Simulation summary

one Mo adatom at the A step of Mg(0001), the step with a square microfacet / r2SCAN+rVV10 (remark: the adatom is metastable, as it's lower once it enters or rearranges the surface) / nearest-neighbour distance to Mg at the foot of the step 2.87 angstrom / absolute Hirshfeld spin moment at the foot of the step 4.12 μB